According to WC, LaCu [P63/mmc] (on the lattice of LaIr) has a near-Fermi-level density of states (DOS, window half-width ≈ 0.2 eV) of 1.317 states/eV per atom.